First-principles data

Cr3Cu2AsS8 (space group No. 166) / r²SCAN / elastic constant (C11): 146 GPa / elastic constant (C12): 61.8 GPa / elastic constant (C13): 64.9 GPa / elastic constant (C33): 172 GPa / elastic constant (C44): 43.1 GPa / elastic constant (C14): 4.6 GPa
CaAu2F8 (space group I422) / r²SCAN / bulk over shear modulus: 2.16 / longitudinal sound speed: 3.31 km/s / transverse sound speed: 1.77 km/s / mean sound speed: 1.97 km/s / Debye temperature: 238 K / minimum lattice thermal conductivity: 0.62 W/(m K)
Bi2AuPd2 (space group No. 71) / r²SCAN / states at Fermi level with spin-orbit coupling: 0.41 per eV per atom
SrGe2S5 (space group No. 227) / r²SCAN+rVV10 / mean Bader basin volume (Sr): 21.2 Å³ / mean Bader basin volume (Ge): 12.3 Å³ / mean Bader basin volume (S): 30.3 Å³
VGaMgO4 (space group No. 76) / r²SCAN+U / nearest neighbours (Ga–O): 1.97 Å / nearest neighbours (Mg–O): 1.97 Å / nearest neighbours (V–O): 1.99 Å
AlRuSc (space group No. 74) / r²SCAN / mean Bader basin volume (Sc): 11.4 Å³ / mean Bader basin volume (Ru): 28.2 Å³ / mean Bader basin volume (Al): 10.2 Å³
Ni2SrP4 (space group No. 139) / r²SCAN / bulk modulus: 112 GPa
Ga2InSr3Ba3 (space group No. 189) / r²SCAN / energy of formation: -0.34 eV/atom